Simulation summary

With r2SCAN+rVV10, we obtain for PdGeTe4 (P2/m) a formation energy of -0.17 eV/atom.